Pd7Au5 (C2/m, #12), interstitial B atom (B(i))
functional: r²SCAN
interstitial boron binding energy: 0.93 eV
volume change on inserting one B atom: 8.9 Å^3
change in the cell's net magnetic moment due to a single boron interstitial: 0.00 Bohr magnetons

D03 Fe3Co (Fm-3m, #225), interstitial B atom (B(i))
functional: r²SCAN
remark: sensitive to the k-mesh
interstitial boron binding energy: -1.27 eV

Fe7Pt6 (R-3m, #166), interstitial B atom (B(i))
functional: r²SCAN
interstitial boron binding energy: -0.30 eV
volume change on inserting one B atom: 11.1 Å^3
change in the cell's net magnetic moment due to a single boron interstitial: -0.55 Bohr magnetons

FeCo4Ga (C2/m, #12), interstitial B atom (B(i))
functional: r²SCAN
interstitial boron binding energy: -1.51 eV
volume change on inserting one B atom: 10.1 Å^3
change in the cell's net magnetic moment due to a single boron interstitial: -1.3 Bohr magnetons

Hg2ZnSe3 (Cc), interstitial B
functional: r²SCAN+rVV10
interstitial boron binding energy: -2.58 eV
volume change on inserting one B atom: 15.3 Å^3
change in the cell's net magnetic moment due to a single boron interstitial: 0.00 Bohr magnetons

CoAl2 (Fd-3m, #227), interstitial B atom (B(i))
functional: r²SCAN
interstitial boron binding energy: -0.07 eV
volume change on inserting one B atom: 11.1 Å^3
change in the cell's net magnetic moment due to a single boron interstitial: 0.00 Bohr magnetons

CdZnTe2 (I-42d, #122), interstitial B atom (B(i))
functional: r²SCAN+rVV10
interstitial boron binding energy: -4.27 eV
volume change on inserting one B atom: 17.3 Å^3
change in the cell's net magnetic moment due to a single boron interstitial: 1 Bohr magnetons

Sc2AsS (R-3m, #166), interstitial B atom (B(i))
functional: r²SCAN
interstitial boron binding energy: -2.72 eV
volume change on inserting one B atom: 4.1 Å^3
change in the cell's net magnetic moment due to a single boron interstitial: 0.00 Bohr magnetons